Compound	Space group	Functional	Result
monoclinic AlSbI6	#12	r2SCAN+rVV10	Al 3p PDOS per atom integrated over occupied states 1.7; Sb 5s PDOS per atom integrated over occupied states 1.9; DOS-weighted average of E − E_VBM over occupied Sb 5s states -8.04 eV; Sb 5p PDOS per atom integrated over occupied states 2.5; I 5p PDOS per atom integrated over occupied states 5.2; DOS-weighted average of E − E_VBM over occupied I 5p states -1.56 eV
tetragonal Rb4Mg3Br10	#139	r2SCAN+rVV10	Rb 4p PDOS per atom integrated over occupied states 6.0; DOS-weighted average of E − E_VBM over occupied Rb 4p states -9.35 eV; Br 4p PDOS per atom integrated over occupied states 5.8; DOS-weighted average of E − E_VBM over occupied Br 4p states -1.44 eV
triclinic K2AuSbBr6	#1	r2SCAN+rVV10	K 3p PDOS per atom integrated over occupied states 6.0; DOS-weighted average of E − E_VBM over occupied K 3p states -12.95 eV; Au 5d PDOS per atom integrated over occupied states 9.7; DOS-weighted average of E − E_VBM over occupied Au 5d states -2.31 eV; Sb 5s PDOS per atom integrated over occupied states 1.9; DOS-weighted average of E − E_VBM over occupied Sb 5s states -7.71 eV
C15H12CuIN2O	P-1	r2SCAN+rVV10	C 2p PDOS per atom integrated over occupied states 2.7; DOS-weighted average of E − E_VBM over occupied C 2p states -6.01 eV; O 2p PDOS per atom integrated over occupied states 4.6; DOS-weighted average of E − E_VBM over occupied O 2p states -5.09 eV; I 5p PDOS per atom integrated over occupied states 5.5; DOS-weighted average of E − E_VBM over occupied I 5p states -2.45 eV
cubic Ba3GaO	#221	r2SCAN+rVV10	Ba 5p PDOS per atom integrated over occupied states 5.9; DOS-weighted average of E − EF over occupied Ba 5p states -13.99 eV; Ga 4s PDOS per atom integrated over occupied states 1.7; DOS-weighted average of E − EF over occupied Ga 4s states -5.18 eV; Ga 4p PDOS per atom integrated over occupied states 3.2; DOS-weighted average of E − EF over occupied Ga 4p states -0.57 eV
K2Zn2CrSe4	C2/m	r2SCAN+rVV10	Se 4p PDOS per atom integrated over occupied states 5.1; DOS-weighted average of E − E_VBM over occupied Se 4p states -2.69 eV
Y2V2Ge2C	I4/mmm	r2SCAN	Y 4d PDOS per atom integrated over occupied states 2.1; DOS-weighted average of E − EF over occupied Y 4d states -2.60 eV; V 3d PDOS per atom integrated over occupied states 3.8; DOS-weighted average of E − EF over occupied V 3d states -2.25 eV; Ge 4s PDOS per atom integrated over occupied states 1.4; DOS-weighted average of E − EF over occupied Ge 4s states -8.93 eV
monoclinic Nb2IrTe6	#12	r2SCAN+rVV10	Te 5p PDOS per atom integrated over occupied states 4.1; DOS-weighted average of E − EF over occupied Te 5p states -2.99 eV
monoclinic C3H4FeO5	#7	r2SCAN+U+rVV10	Fe 3d PDOS per atom integrated over occupied states 6.2; DOS-weighted average of E − E_VBM over occupied Fe 3d states -3.15 eV; H 1s PDOS per atom integrated over occupied states 0.5; DOS-weighted average of E − E_VBM over occupied H 1s states -5.60 eV; C 2p PDOS per atom integrated over occupied states 2.0; DOS-weighted average of E − E_VBM over occupied C 2p states -6.45 eV
tetragonal LaSnS	#129	r2SCAN+rVV10	S 3p PDOS per atom integrated over occupied states 4.6; DOS-weighted average of E − EF over occupied S 3p states -3.28 eV
Mn3Ga4	C2/m	r2SCAN	Mn 3d PDOS per atom integrated over occupied states 5.7; DOS-weighted average of E − EF over occupied Mn 3d states -2.66 eV; Ga 4s PDOS per atom integrated over occupied states 1.2; DOS-weighted average of E − EF over occupied Ga 4s states -6.76 eV; Ga 4p PDOS per atom integrated over occupied states 2.4; DOS-weighted average of E − EF over occupied Ga 4p states -3.50 eV
Ca2Cd2Sb3	C2/m	r2SCAN+rVV10	Cd 4d PDOS per atom integrated over occupied states 10; DOS-weighted average of E − E_VBM over occupied Cd 4d states -9.33 eV; Sb 5s PDOS per atom integrated over occupied states 1.8; DOS-weighted average of E − E_VBM over occupied Sb 5s states -9.45 eV; Sb 5p PDOS per atom integrated over occupied states 4.6; DOS-weighted average of E − E_VBM over occupied Sb 5p states -2.48 eV
tetragonal Rh4Zn2InSn	#123	r2SCAN	In 5p PDOS per atom integrated over occupied states 2.3; DOS-weighted average of E − EF over occupied In 5p states -4.01 eV; Sn 5s PDOS per atom integrated over occupied states 1.3; DOS-weighted average of E − EF over occupied Sn 5s states -8.83 eV; Sn 5p PDOS per atom integrated over occupied states 2.7; DOS-weighted average of E − EF over occupied Sn 5p states -4.53 eV
orthorhombic Y2ZrAl	#44	r2SCAN	Y 4d PDOS per atom integrated over occupied states 2.1; DOS-weighted average of E − EF over occupied Y 4d states -1.37 eV; Zr 4d PDOS per atom integrated over occupied states 3.0; DOS-weighted average of E − EF over occupied Zr 4d states -1.19 eV; Al 3p PDOS per atom integrated over occupied states 2.3; DOS-weighted average of E − EF over occupied Al 3p states -2.02 eV
orthorhombic ordered BaIn0.25Ga0.75	#25	r2SCAN	Ba 5p PDOS per atom integrated over occupied states 6.0; DOS-weighted average of E − EF over occupied Ba 5p states -14.13 eV; In 5s PDOS per atom integrated over occupied states 1.4; DOS-weighted average of E − EF over occupied In 5s states -5.15 eV; In 5p PDOS per atom integrated over occupied states 2.8; DOS-weighted average of E − EF over occupied In 5p states -1.43 eV
monoclinic Pt5Zn	#12	r2SCAN	Pt 5d PDOS per atom integrated over occupied states 9.0; DOS-weighted average of E − EF over occupied Pt 5d states -3.37 eV; Zn 3d PDOS per atom integrated over occupied states 10; DOS-weighted average of E − EF over occupied Zn 3d states -7.25 eV